| compound | case | method | remark | F 1s core ionization energy (relative to the vacuum level of the surface with no adsorbate, calibrated using one experimental peak) [eV] |
|---|---|---|---|---|
| hydroxyl-terminated monoclinic HfO2 (-111) (terminal OH: 2.3 nm⁻², bridging OH: 2.3 nm⁻², H2O: 2.3 nm⁻²) | F atom (bonded to Hf of the surface; accepting 2 H bonds from O) of reacted HF (split into F (on Hf) and H (on O)), areal coverage of 0.76 per square nanometer | r2SCAN ΔSCF on r2SCAN+rVV10 geometries | its lab check passed, but had no case like this; other products may be lower | 689.45 |